DFT results

## the reaction CH4* → CH3* + H* on Si/Ti-terminated Ti5Si3(0001)
harmonic transition-state theory on RPBE//rev-vdW-DF2 results
remark: the program warned about an electronic state; the reactant is unbound in this method, so this means little
log10 of the forward rate constant in s⁻¹ (200 °C): 3.9
log10 of the forward rate constant in s⁻¹ (300 °C): 5.2
log10 of the forward rate constant in s⁻¹ (400 °C): 6.1

## α-cristobalite SiO2(101) with 4.9 single silanols per nm², band of the O-H stretch of OH bonded to Hf (the 2nd highest in wavenumber of 3 such; one mode per cell) at the reacting site after the step O-Hf(NEtMe)(OH)2* + H2O → O-Hf(OH)3* + HNEtMe (earlier: Hf(NEtMe)4 binds at O-H and loses NEtMe as HNEtMe, then H2O replaces the grafted group's NEtMe with OH, releasing HNEtMe (twice)), 1.6 nm² cell
rev-vdW-DF2 results
remark: not checked against measurements; the product may have lower forms
infrared intensity (per cell, field normal to the surface): 1.0 km/mol

## O vacancy near an interface of the Hf0.5Zr0.5O2/SiO2/Si(001) stack, 2.7 Å into the amorphous Hf0.5Zr0.5O2 from interface 2, the first interface of SiO2 with Hf0.5Zr0.5O2, at a site bonded to 1 Hf + 2 Zr
HISS results
remark: one site in one model; includes a wider rearrangement of the stack; not converged with the cell's size; a lower structure may be missing; the same calculation in HSE06 missed its lab check
transition level above valence band of Si (+2/0): 1.04 eV

## monoclinic ZrO2 in P21/c, As-for-O substitution, O site surrounded by 3 Zr atoms averaging 2.09 Å away, m_tot(q = +5) = 0 μB, m_tot(q = +4) = 1 μB, q = +4 not in its ground-state configuration
HISS results
remark: it has rearranged away from the named sites; one charge is never the lowest (negative U); such values missed their lab check
relaxation energy (charge +5, from the geometry of charge +4): 1.19 eV
Huang Rhys factor (charge +5, from the geometry of charge +4): 29
effective phonon energy (charge +5, along the +5/+4 configuration coordinate): 35 meV
relaxation energy (charge +4, from the geometry of charge +5): 1.03 eV
Huang Rhys factor (charge +4, from the geometry of charge +5): 28
effective phonon energy (charge +4, along the +5/+4 configuration coordinate): 30 meV

## 4H-SiC in P63mc, C on Si's site next to F on C's site, 4H polytype, charge +2, Cs symmetry, local vibrational mode: the highest of 3, mostly of atoms other than the defect's C and F, in a phonon gap
r2SCAN meta-GGA results
share of the mode's kinetic energy (on a C 1.57 Å from the defect's C, the highest in share of 3 such): 0.34
share of the mode's kinetic energy (on the defect's C): 0.07
share of the mode's kinetic energy (on a nearby C, the higher in share of 2 such): 0.07
share of the mode's kinetic energy (on a nearby C, the lower in share of 2 such): 0.05
share of the mode's kinetic energy (on a C 1.57 Å from the defect's C, the 2nd highest in share of 3 such): 0.03
share of the mode's kinetic energy (on a C 1.57 Å from the defect's C, the 3rd highest in share of 3 such): 0.02

## Ti at the Σ7 (321)[-111] symmetric tilt grain boundary in fcc Rh, substituting for Rh, 1.23 solute atoms per nm²
LAK + Landauer transport results
remark: the same calculation in r2SCAN missed its lab check on pure metals' clean boundaries; the solute hardly binds there; the solute's site lies off the boundary plane; may not be converged
specific resistance added to the clean boundary's: 0.031 fΩ m²
specific resistance: 0.525 fΩ m²
mean electron reflection probability: 55.0 %
Landauer conductance per area: 1.047 ×10¹⁵ S/m²

## bare Ge(100), with buckled dimers (p(2×2)), surface Ge atom (bonded to 3 Ge, and to C of the adsorbate; 0.7 Å below the adsorbate-free surface's top heavy atom) beside intact adsorbed CO, coverage 0.78 per nm²
r2SCAN on r2SCAN+rVV10 geometries results
Bader charge of Ge (ground state): 0.20 e
Bader charge of Ge (with the core hole, counting its charge): 0.10 e

## mono-F-terminated Si(100)-(2×1) (one F bonded to each dimer atom), etch step (*Si)SiF3 + Cl(g) → *Si• + SiClF3(g) (Cl• breaking the last Si-Si back bond; once the site has reacted with 2 F2), A = 1.18 nm² per surface cell
r2SCAN+rVV10 results
remark: this method missed its lab check on barriers; a barrierless path may exist; its electronic state is in doubt; semilocal DFT tends to lower or remove radicals' barriers
reverse barrier (from the adsorbed products): 2.82 eV
overall barrier (largest rise from any state to a later one, desorption included): 0.50 eV

## hydroxylated monoclinic HfO2(-111), with 2.3 terminal OH and 2.3 bridging OH per nm², surface O atom (bonded to H and Hf, and to Ta of the adsorbate; donating an H bond to O; 0.3 Å above the adsorbate-free surface's top heavy atom) beside intact adsorbed TaF5, coverage 0.76 per nm²
PBEsol ΔSCF on r2SCAN+rVV10 geometries results
remark: its lab check passed, but had no case like this; partly dissociated, with a bond stretched by over 18%; a bond of the surface opens
core-level O 1s binding energy (from the vacuum level of the adsorbate-free surface, calibrated to one measured line): 536.64 eV
core-level O 1s binding-energy shift (relative to the substrate's own line): 1.29 eV

## Al_Hf defect near the interface between amorphous HfO2 and the amorphous Al2O3 beneath it, 5.5 Å deep in the a-HfO2 layer measured from interface 2, bonded to 6 O
HSE06 hybrid DFT results
remark: one site in one model; a metastable level; the glass itself may hold the carrier; this method missed its lab check
transition level above valence band of amorphous HfO2 (0/-1): 0.81 eV
transition level below conduction band of amorphous HfO2 (0/-1): 4.74 eV
transition level above valence band of amorphous Al2O3 (0/-1): 0.55 eV
transition level below conduction band of amorphous Al2O3 (0/-1): 4.89 eV

## SiHI2 adsorbed on Ru/Si-terminated CsCl-type RuSi(110) precovered with 7.2 Cl per nm², lateral cell area: 0.97 nm²
RPBE//rev-vdW-DF2 results
remark: the same calculation in rev-vdW-DF2 missed its lab check on clean surfaces; the layer rearranges into a higher form than its reference, and a lower one may exist
formation energy (against HI(g), SiH4(g) and H2(g)): -0.18 eV
change in adsorption energy from the clean surface (positive if weaker): 1.98 eV

## CuBr2⁻ (aq), linear singlet complex
ωB97M-V/SMD//B3LYP-D4 with 12 explicit outer waters results
total intrinsic atomic orbital charge on the outer waters: -0.20 e